Computed values

Within ωB97X-D3(BJ), gaseous SiH3(OAc)⁻ (doublet, anion of: (acetato)silane) (remark: the ion is at best metastable) is found to have a shortest Si-H distance (center to ligand) of 1.505 Å, a longest Si-H distance (center to ligand) of 1.539 Å, a shortest Si-O distance (center to ligand) of 1.740 Å, a longest Si-O distance (center to ligand) of 1.902 Å, a smallest H-Si-H angle of 96 degrees and a largest H-Si-H angle of 110 degrees.

Within r2SCAN-D4//ωB97X-D3(BJ), the gas-phase dissociation RuCpH → RuH + Cp (remark: not checked against measurements) is found to have a bond dissociation energy at 0 K of 3.66 eV.

Within optB86b-vdW on r2SCAN geometries, the Hf_Sc defect in cubic scandium trialuminide [Pm-3m] (remark: not checked against measurements) is found to have a solution energy (against bulk Hf and bulk Sc) of 0.31 eV.

Within LDA, vacancy-compensated Ba-doped Pca2₁ ZrO2, Ba on 3.12% of cation sites and vacancies on 1.56% of O sites (ε_biax = +1%, (001) film, one Zr31BaO63 SQS, monodomain, axes: 1 long, 3 along P (P = 0 in fluorite)) (remark: not checked against measurements) is found to have an elastic constant C44 of 82 GPa, an elastic constant C55 of 81 GPa and an elastic constant C66 of 108 GPa.